Y3TaO7(110) (C222_1)/GdVO4(100) (I4_1/amd) interface / r2SCAN+rVV10 / W_sep: 1.48 J/m² / shortest nearest-neighbour distance across the interface: 2.30 Å / interfacial dipole energy: -0.724 eV
YSi(001) (Cmcm)/K2Pt(110) (Fm-3m) interface / r2SCAN+rVV10 (remark: this method failed a lab check: work of separation) / W_sep: 1.31 J/m²
Sr3Ti2O7(001) (I4/mmm)/InGaP2(100) (P-4m2) [zincblende (110)] interface / r2SCAN+rVV10 / W_sep: 0.779 J/m² / shortest nearest-neighbour distance across the interface: 2.16 Å / interfacial dipole energy: -2.44 eV
VN(100) (Fm-3m)/RbErS2(0001) (R-3m) interface / r2SCAN+rVV10 (remark: this method failed a lab check: work of separation) / W_sep: 0.295 J/m²
Fm-3m NaBr(100) on P42/mnm MgF2(100) / r2SCAN+rVV10 / W_sep: 0.211 J/m² / shortest nearest-neighbour distance across the interface: 2.42 Å / interfacial dipole energy: -0.135 eV
P-3m1 ZrTe2(0001) on Cmcm Nb2B3(111), fit 2 / r2SCAN+rVV10 / W_sep: 0.965 J/m² / shortest nearest-neighbour distance across the interface: 2.36 Å / CPD: 0.651 eV
Pnma PtSi(101) on P-3m1 Ge2Sb2Te5(0001) / r2SCAN+rVV10 (remark: this method failed a lab check: work of separation) / W_sep: 0.832 J/m²
PtIn2(110) (Fm-3m)/Cu2SiS3(010) (Cc) interface, lattice match 2 / r2SCAN+rVV10 (remark: this method failed a lab check: work of separation) / W_sep: 0.949 J/m²
Cs2PbCl6(111) (Fm-3m)/InN(0001)A (P6_3mc) interface / r2SCAN+rVV10 / W_sep: 1.47 J/m² / shortest nearest-neighbour distance across the interface: 1.75 Å
Ag(111) (Fm-3m)/SrZn2P2(10-11) (P-3m1) interface, lattice match 4 / r2SCAN+rVV10 (remark: this method failed a lab check: work of separation) / W_sep: 1.04 J/m²
MgGeN2(010) (Pna2_1)/Bi2GeO5(100) (Cmc2_1) interface / r2SCAN+rVV10 / W_sep: 2.54 J/m² / shortest nearest-neighbour distance across the interface: 1.84 Å / interfacial dipole energy: -0.920 eV
Li(110) (Im-3m)/SrTa2O6(101) (Pnma) interface / r2SCAN+rVV10 (remark: this method failed a lab check: work of separation) / W_sep: 1.31 J/m²
Rh(100) (Fm-3m)/MgO(100) (Fm-3m) interface / r2SCAN+rVV10 (remark: this method failed a lab check: work of separation) / W_sep: 1.08 J/m²
Ca3BiN(100) (Pm-3m)/AlF3(01-12) (R-3c) interface, lattice match 3 / r2SCAN+rVV10 / W_sep: 1.51 J/m² / shortest nearest-neighbour distance across the interface: 1.83 Å / interfacial dipole energy: -2.57 eV
CdS(11-20) (P6_3mc)/LaVO4(001) (P2_1/c) interface / r2SCAN+rVV10 / W_sep: 0.631 J/m² / shortest nearest-neighbour distance across the interface: 2.26 Å / interfacial dipole energy: 0.316 eV
F-43m NbRuSb(110) on Fm-3m GeTe(100), fit 2 / r2SCAN+rVV10 / W_sep: 1.60 J/m² / shortest nearest-neighbour distance across the interface: 2.53 Å / interfacial dipole energy: -0.426 eV